{"compound": "a single Mg adatom at an A step (with a square microfacet) of Ag(111)", "method": "transition-state theory on RPBE with r2SCAN+rVV10's prefactor", "remark": "the same calculation in r2SCAN+rVV10 missed its lab check on barriers", "hopping rate per path along the step edge, at its foot, at 25 °C [s⁻¹]": 6.9e+08, "hopping rate per path along the step edge, at its foot, at 100 °C [s⁻¹]": 4e+09, "hopping rate per path along the step edge, at its foot, at 250 °C [s⁻¹]": 2.9e+10, "hopping rate per path along the step edge, at its foot, at 400 °C [s⁻¹]": 8.9e+10}
{"compound": "Zn substituting for Ni at the Σ9 (221)[1-10] symmetric tilt grain boundary in CsCl-type NiAl", "system": "substituting for Ni 1.3 Å from the boundary plane, one solute atom per 0.74 nm²", "method": "r2SCAN meta-GGA", "remark": "not checked against measurements", "impurity segregation energy with respect to a substitutional lattice site in bulk NiAl (negative if bound) [eV]": -0.81}
{"compound": "hydroxylated α-Al2O3(1-102) with terminal and bridging OH densities of 4.1 and 4.1 nm⁻²", "system": "band of the bend of OH bonded to three Al (mixed with the Al-O stretch of O bonded to three Al and Hf; the 4th highest in wavenumber of 4 such; one mode per cell) at the reacting site after the step O-H* + HfCl4 → O-HfCl3* + HCl, 1.2 nm² cell", "method": "DFT (PBEsol)", "remark": "such values missed their lab check in r2SCAN+rVV10; the product may have lower forms; less sure, as it couples to atoms that were held", "ν̃_harm [cm⁻¹]": 605}
{"compound": "HfZrO4 (hafnium zirconate)", "space_group": "Pc, No. 7", "system": "La-Y pair (La_{Hf}–Y_{Hf}), polar orthorhombic phase, Hf and Zr in alternate (001) planes, charge -1, spin 1/2, about C1 symmetry, nucleus: Zr with 7 O at 2.04 to 2.30 Å, 4.04 Å from the atom with the most spin", "method": "HSE06 hybrid DFT", "remark": "this charge is never the stable one", "quadrupole interaction constant eQV_zz/h for zirconium-91 [MHz]": 23.4, "electric field gradient asymmetry parameter": 0.55, "∫(ρ↑ − ρ↓) dV over the atom's Voronoi cell [electrons]": 0.008, "net s-electron spin within the atom's projector augmented-wave sphere [electrons]": 0.002, "local p-channel spin population (PAW-sphere projection) [electrons]": 0.003, "atomic d spin population ρ_d (PAW sphere) [electrons]": 0.002}
{"compound": "bare β-Si3N4(0001)", "system": "N atom (bonded to 2 C and Zr, and to Si of the surface; one of 3 alike) of intact adsorbed ZrCp(NMe2)3, coverage 0.67 per nm²", "method": "r2SCAN ΔSCF on r2SCAN+rVV10 geometries", "remark": "not checked against measurements; the surface is metastable, as it has a lower form; partly dissociated, with a bond stretched by over 18%", "N 1s BE shift relative to the average over 3 N atoms with 2 C and one Zr neighbor in free ZrCp(NMe2)3 molecules [eV]": 1.83, "initial-state part of the N 1s shift (relative to N bonded to 2 C and Zr in gaseous ZrCp(NMe2)3, a mean over 3 such atoms) [eV]": 2.71, "final-state (screening) part of the N 1s shift (relative to N bonded to 2 C and Zr in gaseous ZrCp(NMe2)3, a mean over 3 such atoms) [eV]": -0.88}
{"compound": "H interstitial near the SiO2/Si(001) interface (model 3)", "system": "1.3 Å into the amorphous SiO2 from interface 1, bonded to 1 Si at charge +1, bonded to 1 Si at charge -1, Fermi level at the VBM of Si, against H2 molecules", "method": "HISS", "remark": "one site in one model; not checked against measurements", "formation energy of the defect with charge q = +1 [eV]": -0.66}
{"compound": "monoclinic hafnium dioxide", "system": "In-Zr pair (In_{Hf}–Zr_{Hf}), charge 0, spin 1/2, about C1 symmetry, nucleus: Hf with 7 O at 2.05 to 2.24 Å, 2.11 Å from the atom with the most spin", "method": "PBEsol on HSE06 geometries", "∫(ρ↑ − ρ↓) dV over the atom's Voronoi cell [electrons]": -0.006}
{"compound": "OH-terminated a-SiO2, 4.1 OH/nm²", "system": "etch step (*O)2SiF(OH) + HF(g) + NH3(g) → (*O)SiF2(OH) + *OH + NH3(g) (HF breaking the Si-O back bond, with NH3 as the proton's relay), at a site where one Si atom starts bonded to F at 1.59, O at 1.59, O at 1.61, O at 1.63 Å, 1.45 nm² cell", "method": "RPBE//r2SCAN+rVV10", "remark": "r2SCAN+rVV10 missed its lab check on barriers; one patch of a glass that a learned potential made; one site of one small amorphous model; the reference surface relaxed to a lower form; the surface is metastable, as it has a lower form", "barrier for the reverse step, starting from the adsorbed products [eV]": 0.24}
{"compound": "Al(C2H5)Cl2* → AlCl2* + C2H5* on Al-terminated Ni2Al3(10-11)", "method": "RPBE//rev-vdW-DF2", "energy barrier for the surface reaction from the adsorbed initial state [eV]": 0.98, "E_a,app (from the gas-phase reactant) [eV]": -0.60}
{"compound": "beta-gallia", "system": "Li-Ti pair (Li_{Ga}–Ti_{Ga}), charge +2, spin 3/2, on the Ga site with 4 O at a mean 1.84 Å and the Ga site with 6 O at a mean 2.00 Å, about Cs symmetry, nucleus: Ga with 4 O at 1.82 to 1.89 Å, 3.54 Å from the atom with the most spin, mean of 2 alike", "method": "PBEsol on HSE06 geometries", "remark": "the ground state is unsure; the isotropic part lacks core polarization", "isotropic hyperfine parameter a(⁶⁹Ga) [MHz]": -23.9, "⁶⁹Ga anisotropic hyperfine parameter b (A∥ = a + 2b) [MHz]": 0.47}
{"compound": "monolayer GaInS3 in the α-In2Se3 structure with atomic sequence S–Ga–S–In–S from bottom to top", "system": "the polar form is the one with its fourfold metal below, uniform polarization reversal at fixed lattice", "method": "r2SCAN meta-GGA", "remark": "not checked against measurements", "E_b (polar → reversed) [meV per 5-atom cell]": 572.73, "switching barrier back from the reversed form [meV per 5-atom cell]": 6.68}
{"compound": "monoclinic zirconium oxide", "system": "Ta-Y pair (Ta_{Zr}–Y_{Zr}), charge -1, spin 1/2, about C1 symmetry", "method": "HSE06 hybrid DFT", "integrated spin density summed over all O sites [electrons]": 0.24, "integrated spin density summed over all Ta sites [electrons]": 0.65, "integrated spin density summed over all Y sites [electrons]": 0.00, "integrated spin density summed over all Zr sites [electrons]": 0.11}
{"compound": "Ti2AlC", "space_group": "P63/mmc, No. 194", "system": "He bound to the Ti vacancy, He next to 3 Ti, one Al atom moved from its own site to a site of Ti", "method": "r2SCAN+rVV10 on rescaled r2SCAN geometries", "remark": "not checked against measurements; the lone vacancy reconstructs, with one Al atom moved from its own site to a site of Ti", "vacancy trapping energy of interstitial helium neglecting zero-point energy (positive when trapping is favorable) [eV]": 1.88, "trapping energy of interstitial helium at the vacancy (positive if trapping is favourable, including r2SCAN zero-point energy) [eV]": 1.89}
{"compound": "α-PbO2-type TiO2 supercell of 16 formula units with 2 Ti replaced by Y and another 1 by Mo", "system": "lowest arrangement found, stress-free", "method": "DFT (PBEsol)", "remark": "the same calculation in r2SCAN+rVV10 missed its lab check; the rutile cell is partly reconstructed; the rutile cell can't hold a distortion that may lower it; the α-PbO2-type cell is partly reconstructed; these methods wrongly put other TiO2 phases below rutile; the α-PbO2-type cell's phonons weren't tested", "energy relative to rutile [meV per formula unit]": -74.2}
{"compound": "hexagonal lanthanum(III) oxide", "system": "Hf-O pair (Hf_{La}–O_{i}), charge +2, spin 1/2, about C1 symmetry, nucleus: La with 7 O at 2.35 to 2.75 Å, 2.75 Å from the atom with the most spin", "method": "PBEsol on HSE06 geometries", "remark": "the isotropic part lacks core polarization", "isotropic HFCC for lanthanum-139 [MHz]": -20.2, "lanthanum-139 axial hyperfine parameter b (with A∥ = a + 2b) [MHz]": -1.14}
{"compound": "gaseous Hf(MeCp)Me(OMe)", "system": "name: methoxo(methyl)(methylcyclopentadienyl)hafnium", "method": "binary-encounter-Bethe (BEB) theory on G0W0 levels//ωB97X-D3(BJ)", "remark": "not checked against measurements", "total electron ionization cross section at 8 eV [Å²]": 0.621, "total electron ionization cross section at 10 eV [Å²]": 1.62, "total electron ionization cross section at 12 eV [Å²]": 3.26, "total electron ionization cross section at 15 eV [Å²]": 6.48, "total electron ionization cross section at 20 eV [Å²]": 12.7, "total electron ionization cross section at 30 eV [Å²]": 21.3}
{"compound": "pristine bixbyite Y2O3(111)", "system": "etch step *YBr + HBr(g) → *YBr-Br + H (on 1 O) (HBr splitting its H-Br bond; once the site has reacted with 1 HBr), 1.94 nm² cell", "method": "r2SCAN+rVV10", "length of the new yttrium–bromine bond in the reaction product [Å]": 2.97}
{"compound": "bare (100)-oriented copper surface", "system": "C atom (bonded to 3 H and C; one of 2 alike) of intact adsorbed acetylacetone (enol), coverage 0.99 per nm²", "method": "r2SCAN+rVV10", "shortest C–H bond [Å]": 1.09, "longest C–H bond length [Å]": 1.10, "interatomic distance between bonded C atoms [Å]": 1.51, "z coordinate relative to the highest non-hydrogen atom of the slab without adsorbate [Å]": 2.9}
{"compound": "4H-carborundum", "system": "P-vacancy pair (P_{C}–Va_{C}), on the hexagonal site of C and the hexagonal site of C, net spin 1 μB at charge 0 and 0 μB at charge -1", "method": "r2SCAN meta-GGA", "remark": "one charge is never the lowest (negative U); the carrier changes its orbital on the way; such barriers missed their lab check, and real ones can be far lower", "classical e⁻ capture barrier (CCD curve crossing, q_initial = 0) [eV]": 0.01, "Marcus activation energy for electron capture by the defect in charge state 0 [eV]": 0.02, "non-radiative hole-capture barrier by Marcus theory, starting from charge state -1 [eV]": 0.56}
{"compound": "amorphous InGaZnO4 surface model (OH coverage = 6.9 nm⁻²)", "system": "band of the torsion of CH3 bonded to C (mixed with the skeletal bend at N bonded to two C and Si; one mode per cell) at the reacting site before the step O-SiH2(NEt2)* + H2O → O-SiH2(OH)* + HNEt2 (earlier: SiH2(NEt2)2 binds at O-H and loses NEt2 as HNEt2), 1.2 nm² cell", "method": "DFT (PBEsol)", "remark": "such values missed their lab check in r2SCAN+rVV10; one small patch, and a learned potential made the glass", "ν̃_harm [cm⁻¹]": 312}
{"compound": "rock salt Al0.67Sc0.33N with Zn on 4.17% of the cation sites and Si on 4.17% of the cation sites", "system": "stress-free, one quasi-random Al28Sc16Si2Zn2N48 cell", "method": "DFT-LDA", "remark": "the same calculation in HSE06 missed its lab check", "theoretical band gap (counting any defect levels) [eV]": 1.14}
{"compound": "Si dopant at the coincidence-site-lattice interface between Ru(0001) and two stacked graphene sheets", "system": "substituting for Ru 3.3 Å from the interface plane, one solute atom per 0.82 nm², matched at 13:16 surface cells, rotated by 13.9°, graphene strained by -1% and -1%", "method": "r2SCAN+rVV10", "remark": "not checked against measurements; an idealized interface, with no sites tried inside the graphene", "energy change on moving the solute from a substitutional site in bulk Ru to the segregation site [eV]": -0.15}
{"compound": "reaction Ti(CH3)Cl3* + Si* → Ti(CH3)Cl2* + SiCl* on Si/Ti-terminated C54-TiSi2(131) (axes a < b < c)", "method": "optB88-vdW//rev-vdW-DF2", "remark": "this method puts whole depositions too far uphill", "reaction energy at infinite separation of the adsorbed species [eV]": 0.11}
{"compound": "a-InGaZnO (In:Ga:Zn = 5:1:6)", "system": "12 O atoms (those within 4 Å of the defect) at an O vacancy holding one H (charge +1; as H on metal; the missing O was bonded to 1 In and 2 Zn; nearest metals Zn at 1.9 Å, Zn at 2.0 Å, In at 2.3 Å, Zn at 2.8 Å and Zn at 3.1 Å)", "method": "r2SCAN meta-GGA", "remark": "not checked against measurements; a learned potential made the glass; includes a lasting rearrangement of the glass; without the cell's charged background, about 0.2 eV higher per unit of positive charge", "average initial-state O 1s BE shift vs. the same atoms in the defect-free cell [eV]": -0.04}